DFT results

| crystal | space group | functional | Fermi-level density of states [per eV per atom] |
|---|---|---|---|
| NiZnCu2Te4 | #121 | r²SCAN+rVV10 | 0.65 |
| InZnAu2Ba | #119 | DFT (r2SCAN) | 0.51 |
| Y2CeLaN4 | #10 | DFT (r2SCAN) | 0.40 |
| Ta4SiB | #124 | DFT (r2SCAN) | 0.34 |
| PdHf3N | #63 | DFT (r2SCAN) | 0.43 |
| IrCo | #187 | DFT (r2SCAN) | 0.72 |
| InScY | #194 | DFT (r2SCAN) | 0.93 |
| TaLaSi3 | #194 | DFT (r2SCAN) | 0.48 |
| MgFe2AsO4 | C2/c | r²SCAN+U | 0.017 |
| Ga4RuNi3 | #123 | DFT (r2SCAN) | 0.37 |
| GaBa | #62 | DFT (r2SCAN) | 0.42 |
| RuPd7Pt4 | P-3m1 | DFT (r2SCAN) | 1.45 |
| Au4PtY5 | #123 | DFT (r2SCAN) | 0.54 |
| NiUSb2 | #129 | DFT (r2SCAN) | 0.66 |
| Rh5CoV2 | #55 | DFT (r2SCAN) | 0.54 |
| Ga8AgCu2 | #12 | DFT (r2SCAN) | 0.34 |
| Ti3BBi | P63/mmc | DFT (r2SCAN) | 0.41 |
| HfGaSe | #129 | DFT (r2SCAN) | 0.41 |
| NiCrV2 | #123 | DFT (r2SCAN) | 0.57 |
| LaCa8 | #139 | DFT (r2SCAN) | 0.88 |
| hafnium | #225 | DFT (r2SCAN) | 1.34 |
| Fe3MnTa2 | #194 | DFT (r2SCAN) | 0.76 |
| Zn3CuNi5 | #189 | DFT (r2SCAN) | 0.65 |
| SnIn2SbTe4 | #10 | r²SCAN+rVV10 | 0.37 |
| Mg2FePd9 | P4/mmm | DFT (r2SCAN) | 0.84 |
| Ni2YBaP2 | #164 | DFT (r2SCAN) | 0.32 |
| HoAgSn | P63mc | DFT (r2SCAN) | 0.12 |
| Ti2Mn6Ca7SrO22 | #1 | r²SCAN+U | 0.044 |
| TiFe2Sr3O9 | #164 | r²SCAN+U | 0.073 |
| Y4PtGe8 | Pmm2 | DFT (r2SCAN) | 0.33 |
| Fe4Zr4Si7 | #139 | DFT (r2SCAN) | 0.38 |
| GaIn2AuBa | #107 | DFT (r2SCAN) | 0.37 |